BiF7Ru in P212121; r2SCAN+rVV10; volumetric mass density: 5.59 g/cm3; formation energy ΔEcp relative to the most competing phases: -7 meV atom⁻¹; cohesion energy: 3.99 eV atom⁻¹
AgRuTaO5 in P2/m; r²SCAN; volumetric mass density: 7.54 g/cm3; formation energy ΔEcp relative to the most competing phases: 127 meV atom⁻¹; cohesion energy: 5.63 eV atom⁻¹; total density of states (TDOS) at EF: 0.05 per eV per atom
MnGeBO5 in Pnma; r2SCAN+U; volumetric mass density: 4.40 g/cm3; formation energy ΔEcp relative to the most competing phases: 51 meV atom⁻¹
Li5O4Ru in C2/m; r²SCAN; volumetric mass density: 3.31 g/cm3; formation energy ΔEcp relative to the most competing phases: 13 meV atom⁻¹; cohesion energy: 4.36 eV atom⁻¹
MgB3N3Se in P-1; r²SCAN; volumetric mass density: 2.60 g/cm3; formation energy ΔEcp relative to the most competing phases: 28 meV atom⁻¹; cohesion energy: 6.02 eV atom⁻¹
GaNbO3 in Pc; r²SCAN; volumetric mass density: 5.32 g/cm3; formation energy ΔEcp relative to the most competing phases: 20 meV atom⁻¹; cohesion energy: 5.92 eV atom⁻¹
As6Br2CaHg3O18 in P-1; r2SCAN+rVV10; volumetric mass density: 6.57 g/cm3; formation energy ΔEcp relative to the most competing phases: 22 meV atom⁻¹; cohesion energy: 3.92 eV atom⁻¹
MnBe2 in Fd-3m; r²SCAN; volumetric mass density: 4.32 g/cm3; formation energy ΔEcp relative to the most competing phases: -119 meV atom⁻¹; cohesion energy: 3.85 eV atom⁻¹; total density of states (TDOS) at EF: 0.19 per eV per atom [lab value: MnBe2 (P63/mmc): density = 4.494 g/cm³ (X-ray density)]
MoRu3 in P63/mmc; r²SCAN; volumetric mass density: 11.86 g/cm3; formation energy ΔEcp relative to the most competing phases: -20 meV atom⁻¹; cohesion energy: 6.18 eV atom⁻¹; total density of states (TDOS) at EF: 0.98 per eV per atom
Ag2Cr5V3 in P4/mmm; r²SCAN; volumetric mass density: 7.23 g/cm3; formation energy ΔEcp relative to the most competing phases: 210 meV atom⁻¹; cohesion energy: 3.51 eV atom⁻¹; total density of states (TDOS) at EF: 0.77 per eV per atom
HfSiY2 in Cm; r²SCAN; volumetric mass density: 6.37 g/cm3; formation energy ΔEcp relative to the most competing phases: 78 meV atom⁻¹; cohesion energy: 5.30 eV atom⁻¹; total density of states (TDOS) at EF: 0.69 per eV per atom
AsHgNa in P-62m; r2SCAN+rVV10; volumetric mass density: 7.45 g/cm3; formation energy ΔEcp relative to the most competing phases: 49 meV atom⁻¹; cohesion energy: 1.94 eV atom⁻¹; total density of states (TDOS) at EF: 0.22 per eV per atom
O5Sn3V in P4mm; r2SCAN+U+rVV10; volumetric mass density: 6.10 g/cm3; formation energy ΔEcp relative to the most competing phases: 70 meV atom⁻¹
CrF6Nb in I4/mmm; r2SCAN+U; volumetric mass density: 3.13 g/cm3; formation energy ΔEcp relative to the most competing phases: 41 meV atom⁻¹
ClLaO6S in P21/c, spin-restricted; r2SCAN+rVV10; volumetric mass density: 4.02 g/cm3; cohesion energy: 4.69 eV atom⁻¹
vanadium monoxide in C2/m, spin-restricted; r²SCAN; volumetric mass density: 5.77 g/cm3; cohesion energy: 5.89 eV atom⁻¹; total density of states (TDOS) at EF: 0.509 per eV per atom [lab value: VO (Fm-3m): density = 5.76 g/cm³ (288 to 298 K), cohesive energy = 1195 kJ/mol (heats of formation)]
CaMn2N3 in P2/c; r²SCAN; volumetric mass density: 4.35 g/cm3; formation energy ΔEcp relative to the most competing phases: 255 meV atom⁻¹; cohesion energy: 4.35 eV atom⁻¹
MgFeAg2 in P4/mmm; r²SCAN; volumetric mass density: 7.57 g/cm3; formation energy ΔEcp relative to the most competing phases: 67 meV atom⁻¹; cohesion energy: 3.08 eV atom⁻¹; total density of states (TDOS) at EF: 0.44 per eV per atom
Al2K2NaO46ScSi14V8 in P1; r2SCAN+U+rVV10; volumetric mass density: 2.28 g/cm3; formation energy ΔEcp relative to the most competing phases: 75 meV atom⁻¹
AsCo2Ga in P-6m2; r²SCAN; volumetric mass density: 8.11 g/cm3; formation energy ΔEcp relative to the most competing phases: 192 meV atom⁻¹; cohesion energy: 3.83 eV atom⁻¹; total density of states (TDOS) at EF: 0.57 per eV per atom
As4HLa5 in I4/m; r²SCAN; volumetric mass density: 5.80 g/cm3; formation energy ΔEcp relative to the most competing phases: 59 meV atom⁻¹; cohesion energy: 4.87 eV atom⁻¹; total density of states (TDOS) at EF: 0.46 per eV per atom
CuSc3O5 in C2/m; r²SCAN; volumetric mass density: 4.00 g/cm3; formation energy ΔEcp relative to the most competing phases: 103 meV atom⁻¹; cohesion energy: 6.55 eV atom⁻¹
H2MnO4Ti in Fdd2; r2SCAN+U; volumetric mass density: 3.88 g/cm3; formation energy ΔEcp relative to the most competing phases: 46 meV atom⁻¹
LiY in C2/m; r²SCAN; volumetric mass density: 2.91 g/cm3; formation energy ΔEcp relative to the most competing phases: 22 meV atom⁻¹; cohesion energy: 2.83 eV atom⁻¹; total density of states (TDOS) at EF: 0.67 per eV per atom
AlAsCuO5 in Pnma; r2SCAN+U; volumetric mass density: 4.62 g/cm3; formation energy ΔEcp relative to the most competing phases: 38 meV atom⁻¹ [lab value: AlAsCuO5 (urusovite, P21/c): density = 3.93 g/cm³ (calculated from X-ray cell)]
La3Rh2Pt in P63/mcm; r²SCAN; volumetric mass density: 8.89 g/cm3; formation energy ΔEcp relative to the most competing phases: 19 meV atom⁻¹; cohesion energy: 5.67 eV atom⁻¹; total density of states (TDOS) at EF: 0.62 per eV per atom
Mo2N4Zr in C2/c; r²SCAN; volumetric mass density: 6.92 g/cm3; formation energy ΔEcp relative to the most competing phases: 71 meV atom⁻¹; cohesion energy: 6.06 eV atom⁻¹; total density of states (TDOS) at EF: 0.36 per eV per atom
Ti5BAs3 in P63/mcm; revTPSS; volumetric mass density: 6.27 g/cm3; total density of states (TDOS) at EF: 0.43 per eV per atom
BaHgSnTe4 in Ama2; r2SCAN+rVV10; volumetric mass density: 6.00 g/cm3; formation energy ΔEcp relative to the most competing phases: 17 meV atom⁻¹; cohesion energy: 3.07 eV atom⁻¹
Cs4Mg3F10 in Cmce; r²SCAN; volumetric mass density: 4.34 g/cm3; formation energy ΔEcp relative to the most competing phases: -2 meV atom⁻¹; cohesion energy: 4.42 eV atom⁻¹
S11Sc7Zr2 in C2/m; r2SCAN+rVV10; volumetric mass density: 3.72 g/cm3; formation energy ΔEcp relative to the most competing phases: 37 meV atom⁻¹; cohesion energy: 5.90 eV atom⁻¹; total density of states (TDOS) at EF: 0.33 per eV per atom
OScZn in R-3; r²SCAN; volumetric mass density: 4.99 g/cm3; formation energy ΔEcp relative to the most competing phases: 88 meV atom⁻¹; cohesion energy: 4.99 eV atom⁻¹; total density of states (TDOS) at EF: 0.30 per eV per atom